DFT results

Ag1 Li2 Sn1 [Fm-3m, no. 225], neutral Li_{Sn}, calculated in a cell of 32 atoms by r²SCAN → density of electronic states g(E) within roughly 0.4 eV on either side of the Fermi level 0.309 states/eV per atom
Mg4 S1 Se3 [R3m, no. 160], (11-20) facet, 10.3 Å thick film by SCAN → electron affinity χ 3.0 eV
Y2Cl3 [C2/m], (010) surface, 3.8 Å film by GGA-PBE → mean nearest-neighbour (NN) spacing 2.622 angstrom, slab thickness d between the centres of the outermost atoms 3.995 angstrom, minimum interatomic distance 2.592 angstrom
Hf3SnO8 [I-42m] by GGA-PBE → theoretical density 9.377 g/cm^3, mean nearest-neighbour (NN) spacing 2.046 angstrom, a 5.109 angstrom, unit cell dimension c 10.62 angstrom, mean interatomic distance between hafnium and its 4 nearest neighbouring atoms 2.095 angstrom, mean interatomic distance between tin and its 4 nearest neighbouring atoms 1.997 angstrom
InGaAlN3 [Cm], (010) surface, 8.1 Å film by GGA-PBEsol → IP 5.4 eV
Bi1 Ga1 O3 [C2/m, no. 12], (0 0 1) facet, 6.9 Å thick film by HSE06@PBE → calculated minimum direct energy gap 3.958 eV
Re1 S3 Se1 V1, 2D form by GGA-PBE → mean nearest-neighbour (NN) spacing 2.379 angstrom, height difference Δz between the highest and lowest atoms 3.211 angstrom, a 3.164 angstrom, cell length b 5.493 angstrom, mean interatomic distance between sulfur and its 3 nearest neighbouring atoms 2.367 angstrom, mean interatomic distance between selenium and its 3 nearest neighbouring atoms 2.501 angstrom
zinc-blende TaC, B_{C}, 1 out of 16 by GGA-PBE → density of electronic states g(E) within roughly 0.4 eV on either side of the Fermi level 0.371 states/eV per atom
Ag1 Al2 Cu1 [R3m, no. 160], (11-20) facet, 4.3 Å thick film by r²SCAN (remark: doubtful: it includes the strain energy of another functional's geometry) → surface energy σ 1.2 J/m^2
C2 Hf5 N3 [R-3m, no. 166], (1 0 0) facet, 5.6 Å thick film by GGA-PBE → WF 4.9 eV
Al3 As3 Ca2 [P4mm, no. 99], neutral V_{Al} (10-fold site), calculated in a cell of 32 atoms by GGA-PBEsol → density of electronic states g(E) within roughly 0.4 eV on either side of the Fermi level 0.298 states/eV per atom
zinc-blende SnC by GGA-PBEsol → a 5.034 angstrom, theoretical density 6.805 g/cm^3, mean nearest-neighbour (NN) spacing 2.180 angstrom, mean interatomic distance between carbon and its 4 nearest neighbouring atoms 2.180 angstrom
epsilon-Ti2N [P4_2/mnm, no. 136], neutral V_{N}, 24-atom supercell, N-rich conditions by GGA-PBEsol (remark: doubtful: it includes the strain energy of another functional's geometry) → energy of formation 4.9 eV
N6 Nb1 Ta5 [Cm, no. 8], neutral V_{Ta} (site 3 of 4), calculated in a cell of 24 atoms by GGA-PBEsol (remark: doubtful) → density of electronic states g(E) within roughly 0.4 eV on either side of the Fermi level 0.245 states/eV per atom
O3 S1 Sr1 [P2_1/m, no. 11], (0 1 0) facet, 15.7 Å thick film by r²SCAN → IP 6.0 eV
Bi1 In1 [P4/nmm, no. 129], (1 0 0) facet, 12.4 Å thick film by GGA-PBE → WF 4.0 eV